| Compound | Symmetry | Case | Functional | Remark | Result |
|---|---|---|---|---|---|
| W | #229 | step along [01-1] (that of faces tilted towards (111)) on the (211) surface, 13-fold coordinated W atom (neighbors within 3.28 Å) on the stepped (855) surface with 11.8 Å wide terraces and unreconstructed single-layer steps | DFT (PBEsol) | - | outward displacement from the bulk site (normal to the vicinal surface) 0.12 Å; mean change in its bond lengths from the bulk -0.5 %; centre of its occupied d states (relative to the Fermi level) -2.79 eV |
| B1 P1(110) | #216 | 19.2 Å thick slab, relaxed (1×1) surface cell, cleaved between planes 1.60 Å apart, both surfaces terminated by B and P, P atom 1.73 Å below the topmost atom | DFT (r2SCAN) | - | outward displacement from the bulk site 0.00 Å; lateral displacement from the bulk site 0.02 Å; Bader charge -0.66 e; shortest P-B distance 1.89 Å |
| Hf1 Si2(110) | #63 | C49 structure, axes c < a < b, 17.7 Å slab, relaxed in the 1×1 cell, cut between atomic planes 0.70 Å apart, with Si outermost on both sides, on one of the slab's two faces, for the Hf atom 0.53 Å below the outermost atom | DFT (r2SCAN) | r2SCAN probably overstates the clean faces' magnetism; may depend on the slab's thickness; the slab may have begun to change phase, so it may depend on the thickness | outward displacement from the bulk site -0.10 Å; lateral displacement from the bulk site 0.05 Å; Bader charge 1.19 e; shortest Hf-Si distance 2.614 Å; atomic magnetic moment 0.27 μB |
| Co | #225 | A step (close-packed, with a square microfacet) on the (111) surface, 9-fold coordinated Co atom (neighbors within 2.94 Å) on the stepped (112) surface with 5.7 Å wide terraces and unreconstructed single-layer steps | DFT (PBEsol) | - | outward displacement from the bulk site (normal to the vicinal surface) -0.06 Å; mean change in its bond lengths from the bulk -1.2 %; centre of its occupied d states (relative to the Fermi level) -2.11 eV; atomic magnetic moment 1.70 μB |
| Si(310) | #227 | 18.1 Å slab, relaxed in the 1×1 cell, a cut that shares one atomic plane's atoms between the two sides, for the outermost Si atom | DFT (r2SCAN) | - | outward displacement from the bulk site -0.17 Å; lateral displacement from the bulk site 0.58 Å; Bader charge 0.34 e; shortest Si-Si distance 2.309 Å |
| Ta | #229 | kink in the step along [1-11] on the (110) surface, non-reconstructed (11 7 -2) vicinal model, 7.6 Å between kinks, 9.0 Å terraces, Ta site with CN = 11 for r_cut = 3.41 Å | DFT (PBEsol) | - | outward displacement from the bulk site (normal to the vicinal surface) 0.01 Å; mean change in its bond lengths from the bulk -0.1 %; centre of its occupied d states (relative to the Fermi level) -1.58 eV |
| Pt | Fm-3m | kink in the B step (close-packed, with a triangular microfacet) on the (111) surface, unreconstructed, from the vicinal (9 11 5) surface with kinks 6.9 Å apart and terraces 8.0 Å wide, for the Pt atom with 6 neighbours within 3.32 Å | DFT (PBEsol) | - | outward displacement from the bulk site (normal to the vicinal surface) -0.23 Å; mean change in its bond lengths from the bulk -3.9 %; centre of its occupied d states (relative to the Fermi level) -2.55 eV |